* zinc blende cadmium sulfide (F-43m), interstitial carbon: DFT-r2SCAN (remark: the spin is unsure; a lower state may be missing) unpaired electrons (charge +4) 0.0, unpaired electrons (charge +3) 1, unpaired electrons (charge +1) 1, unpaired electrons (charge 0) 2, local moment on the C atom (charge +3, in its PAW sphere) 0.38 μB, local moment on the C atom (charge +1, in its PAW sphere) 0.22 μB
* baddeleyite-type hafnium oxide, rhenium atom occupying a hafnium lattice site: DFT-r2SCAN (remark: the spin is unsure) unpaired electrons (charge +3) 0.0, unpaired electrons (charge +2) 1, unpaired electrons (charge +1) 2, unpaired electrons (charge 0) 3, unpaired electrons (charge -1) 2, unpaired electrons (charge -3) 0.0
* ZrO2 (Pca21), Cd on Zr's site: DFT-r2SCAN unpaired electrons (charge 0) 0.0, unpaired electrons (charge -1) 1, unpaired electrons (charge -2) 0.0, local moment on the Cd atom (charge -1, in its PAW sphere) 0.07 μB
* beta-silicon nitride, interstitial oxygen: DFT-r2SCAN (remark: the spin is unsure; a lower state may be missing) unpaired electrons (charge +1) 1, unpaired electrons (charge 0) 0.0, unpaired electrons (charge -1) 1, unpaired electrons (charge -2) 0.0, local moment on the O atom (charge +1, in its PAW sphere) 0.16 μB, local moment on the O atom (charge -1, in its PAW sphere) 0.62 μB
* α-GeSe (Pnma), Sn on Se's site: r²SCAN+rVV10 unpaired electrons (charge 0) 0.0, unpaired electrons (charge -1) 1, unpaired electrons (charge -2) 0.0, local moment on the Sn atom (charge -1, in its PAW sphere) 0.18 μB
* Si2ON2 (Cmc21), interstitial F: DFT-r2SCAN (remark: the spin is unsure; a lower state may be missing) unpaired electrons (charge +1) 0.0, unpaired electrons (charge 0) 1, unpaired electrons (charge -1) 0.0, local moment on the F atom (charge 0, in its PAW sphere) 0.36 μB
* β-gallium oxide (C2/m), rhenium atom occupying a gallium lattice site, 4i Wyckoff site, 6 O neighbours, mean distance 2.00 Å: DFT-r2SCAN (remark: the spin is unsure) unpaired electrons (charge +4) 0.0, unpaired electrons (charge +3) 1, unpaired electrons (charge +2) 2, unpaired electrons (charge +1) 3, local moment on the Re atom (charge +3, in its PAW sphere) 0.84 μB, local moment on the Re atom (charge +2, in its PAW sphere) 1.66 μB
* diamond-cubic germanium, substitutional chromium: DFT-r2SCAN unpaired electrons (charge 0) 2, unpaired electrons (charge -1) 3, local moment on the Cr atom (charge 0, in its PAW sphere) 2.76 μB, local moment on the Cr atom (charge -1, in its PAW sphere) 2.96 μB